Al2Mg2S3Te2 [No. 164], (0001) biaxial strain, ε = -0.8% by optB86b-vdW -> volume per atom 23.7 Å³/atom